According to r²SCAN, a Ga atom (bonded to 4 O; 3.54 Å from the defect) at an O vacancy with one H 2.0 Å away (charge -1; as H on metal; the missing O was bonded to 2 Ga and 2 Zn; the metals nearest to the vacant site are Ga at 1.5 Å, Zn at 1.6 Å, Ga at 2.0 Å, Zn at 2.7 Å and Zn at 2.8 Å) in amorphous Ga-Zn oxide (Ga:Zn = 2:1) (remark: not checked against measurements; a learned potential made the glass; metals trap two of the electrons; without the cell's charged background, about 0.2 eV higher per unit of positive charge; with the core hole its sign may differ) has a ΔEB(Ga 1s, initial state) with respect to the pristine-film Ga average of -0.17 eV and a defect-induced initial-state shift in the Ga 1s binding energy of the same atom of 0.20 eV.
At the r²SCAN level, a Ga atom (bonded to 5 O; 3.50 Å from the defect) at an O vacancy with one H 3.0 Å away (charge -1; as H on metal; the missing O was bonded to 3 Ga; the metals nearest to the vacant site are Ga at 1.0 Å, Ga at 1.8 Å, Ga at 2.5 Å, Ga at 3.0 Å and Ga at 3.2 Å) in Ga2O3 (amorphous) (remark: not checked against measurements; a learned potential made the glass; metals trap two of the electrons; includes a lasting rearrangement of the glass; without the cell's charged background, about 0.2 eV higher per unit of positive charge; with the core hole its sign may differ) shows a ΔEB(Ga 1s, initial state) with respect to the pristine-film Ga average of -0.24 eV and a defect-induced initial-state shift in the Ga 1s binding energy of the same atom of -0.15 eV.